[RPBE//rev-vdW-DF2] N2H4* → 2 NH2* on Cp-precovered Mo(110) (2.3 Cp/nm²), A = 1.75 nm² (remark: any barrier to entering the layer is left out): energy of the activated complex relative to the reactant in the gas phase = 0.07 eV
[rev-vdW-DF2] Si2H6* decomposition to SiH3SiH2* and H* on the (0001) face of ruthenium carrying 1.9 acetylacetonate groups per square nanometer, 1.59 nm² cell, acac: acetylacetonate (remark: this method missed its lab check on clean surfaces' barriers): energy of the activated complex relative to the reactant in the gas phase = -4.63 eV
[RPBE//rev-vdW-DF2] surface reaction Rh(CH2CHCH2)3_ads → Rh(CH2CHCH2)2(CH2CHCH)_ads + H_ads on Rh(111) with 5.1 × 10¹⁴ cm⁻² of preadsorbed O, A = 1.57 nm² (remark: any barrier to entering the layer is left out): energy of the activated complex relative to the reactant in the gas phase = 1.30 eV
[RPBE//rev-vdW-DF2] reaction N2* → 2 N* on Si-terminated tetragonal MoSi2(112) precovered with 16.9 Si per nm², A = 1.24 nm² (remark: the layer has a lower arrangement that the search missed; the surface itself rearranges; counts from the reactant's rearranged layer): energy of the activated complex relative to the reactant in the gas phase = 1.11 eV, difference in gas-referenced transition-state energy between the covered and clean surfaces (covered − clean) = -0.58 eV